gas-phase reaction Cr(CO)5(NMe3) → Cr(CO)5 + NMe3 by ωB97M-V//PBE0-D3(BJ) (remark: this method missed its lab check) → G(products) − G(reactants) at 298 K and 1 bar 72 kJ mol⁻¹, G(products) − G(reactants) at 500 K and 1 bar 38 kJ mol⁻¹, G(products) − G(reactants) at 700 K and 1 bar 4 kJ mol⁻¹
elemental silicon in Fd$\bar{3}$m, no. 227, As interstitial at the perfect screw dislocation, Burgers vector 1/2⟨110⟩, line along ⟨110⟩, core structure: glide set, reconstructed with a double period, one defect per 15.4 Å of line by HSE06 on r²SCAN geometries (remark: not checked against measurements) → most stable charge state at the dislocation core with the Fermi level at mid-gap -1 e, most stable charge state in the bulk with the Fermi level at mid-gap 0.00 e, +3/0 charge-state transition energy in the bulk crystal, away from the dislocation, referenced to the bulk valence band edge 0.36 eV, 0/-1 charge-state transition energy in the bulk crystal, away from the dislocation, referenced to the bulk valence band edge 0.81 eV
α-aluminium oxide, $\mathrm{Ni_{i}}$ defect, neutral by r²SCAN → interatomic separation r(Ni-O) for the 2 O atoms closest to Ni 1.83 Å, Ni–O stretching force constant for the 2 nearest O neighbors 16.3 eV/Å², d$_{NN}$(Ni–Al) 2.15 Å, Ni–Al stretching force constant for the nearest Al atom 11.2 eV/Å², d(Ni–Al) for the 2nd closest Al atom 2.22 Å, Ni–Al stretching force constant for the 2nd nearest Al atom 6.8 eV/Å²
interstitial H in amorphous In-W oxide (In:W = 5:1), 165-atom sample no. 4 by HSE06 (relaxed in HSE06) + transition-state theory with r²SCAN prefactors (remark: a learned potential made the glass; the activation energy is too high, to judge by measurements on In-Ga-Zn oxides) → base-10 logarithm of the defect diffusivity in cm²/s at 100 °C in the +1 charge state -19.1, base-10 logarithm of the defect diffusivity in cm²/s at 200 °C in the +1 charge state -15.4, base-10 logarithm of the defect diffusivity in cm²/s at 300 °C in the +1 charge state -13.0, base-10 logarithm of the defect diffusivity in cm²/s at 400 °C in the +1 charge state -11.2
amorphous SiO$_{2}$ surface at a coverage of 4.1 Si-CH$_{3}$ groups per nm², F atom (in C4F5; bonded to C; F-C 1.36 Å; one of 4 alike) of reacted hexafluorobutadiene (split into C5H3F5 (with CH3 from the slab, with no bond to the surface) and F (on Si)), coverage 0.69 per nm² by HSE06 ΔSCF on r²SCAN+rVV10 geometries (remark: not checked against measurements; one small patch, and a learned potential made the glass; other products may be lower) → F 1s CLS relative to the F atom bonded to C in gas-phase C$_{4}$F$_{6}$, d(F–C) 1.31 Å -2.64 eV
a-In-Ga-O (cation ratio In:Ga = 1:1), Ga atom (bonded to 4 O; 3.45 Å from the defect) at interstitial H (charge +1; as a hydroxyl; nearest metals In at 2.7 Å, In at 2.7 Å, In at 2.8 Å, Ga at 3.0 Å and Ga at 3.4 Å) by r²SCAN (remark: such values missed their lab check; a learned potential made the glass) → C_Q (e²qQ/h) of ⁷¹Ga 18.5 MHz, EFG asymmetry parameter η 0.39
reaction Al(CH3)* → Al* + CH3* on Al-terminated Al3Ta(110) precovered with 17.2 Al per nm², 1.4 nm² cell by r²SCAN+rVV10//rev-vdW-DF2 (remark: the same calculation in rev-vdW-DF2 missed its lab check on clean surfaces' barriers; the surface itself rearranges; the saddle has no imaginary mode on a rigid slab) → reverse reaction barrier with respect to separately adsorbed products 0.00 eV
clean Ge(001) 2×1, reaction AsH2C(CH3)3(g) → AsHC(CH3)3* + H* (dissociative adsorption; AsHC(CH3)3 goes to the Ge atom and H to the Sn atom) at neighbouring atoms of two dimers in one row (bare Ge and bare Sn), 2.56 nm² cell by r²SCAN+rVV10 → d(As–Ge) at the TS (bond formed) 2.47 Å, d(H–Sn) at the TS (bond formed) 1.98 Å, R(As-H) in the transition-state geometry, bond broken 1.87 Å, lower bound on the imaginary frequency of the transition state 492 cm-1
bare amorphous HfO2, Cl atom (in Cl3Hf; bonded to Hf, and to Hf of the surface) of reacted HfCl4 (split into Cl3Hf (on Hf and O) and Cl (on Hf)), coverage 0.84 per nm² by r²SCAN on r²SCAN+rVV10 geometries (remark: one small patch, and a learned potential made the glass; other products may be lower) → Bader charge on Cl in the ground state -0.64 e, Q$_{Bader}$ of Cl (final state, incl. core-hole charge) 0.06 e, increase in the adsorbate's Bader electron population with the core hole (an overestimate of the charge transfer) 0.22
otherwise uncovered (10$\bar{1}$0) surface of GaN, reaction Al(CH3)2* + H* → AlCH3* + CH4(g) (elimination from an adsorbed fragment; the group's CH3 leaves with the other site's H) at two bonded surface atoms (Ga-H and N-Al(CH3)2), 1.32 nm² cell by r²SCAN+rVV10 (remark: not checked against measurements; the surface rearranged as it relaxed) → ΔE‡ (from the start of the path) 2.22 eV, E$_{b}$,rev referenced to the adsorbed products 1.16 eV
aqueous cleavage of the Si-C bond of SiF3-CH=CH2 (a cluster model of a low-k film, as made or after a plasma) by HF, 3 further explicit waters, etchant at 1 mol/L, associative path by LC-ωPBE-D3(BJ)/SMD//B3LYP-D4 (remark: this method missed its lab check) → Gibbs free energy of the reactant complex relative to the separated reactants at 25 °C 35.8 kJ mol⁻¹, G(adduct intermediate) − G(separated reactants) at 25 °C 15.1 kJ mol⁻¹, Gibbs free energy of TS2 (Si–C bond cleavage with 2 H transfers) relative to the separated reactants at 25 °C 108.2 kJ mol⁻¹, free energy of the product complex with respect to the isolated reactants at 25 °C -76.1 kJ mol⁻¹
polar orthorhombic Hf$_{0.5}$Zr$_{0.5}$O$_{2}$ (space group Pca2₁), (101) film at 0% biaxial strain, one quasi-random Hf16Zr16O64 cell, uniform polarization reversal with the polar and spacer layers swapping roles by r²SCAN+rVV10 (remark: not checked against measurements) → ½ΔP on switching, c-axis component 53.8 μC/cm², spontaneous polarization P$_{s}$ perpendicular to the film plane 38.8 μC/cm²